W in Im-3m, Pd on W's site at the ⟨100⟩ edge dislocation, Burgers vector ⟨100⟩, line along ⟨011⟩, glide plane (011), one defect per 8.9 Å of line
functional: PBEsol
distance between Pd and its closest neighboring atom at the core: 2.57 angstrom
q_Löwdin(Pd) at the dislocation core: 0.34 e
separation between the most favourable binding site and the centre of the dislocation core: 1.6 angstrom
percentage excess in Voronoi volume at its preferred site in the pristine core: -5.7 %

tantalum in No. 229, Pd solute substituting for Ta at the screw dislocation with Burgers vector 1/2⟨111⟩, dislocation with b = 1/2⟨111⟩ lying along ⟨111⟩, defect–image distance 8.5 Å along the line
functional: PBEsol
bulk value of the shortest Pd bond length: 2.84 angstrom
Löwdin charge of Pd in the bulk: 0.38 e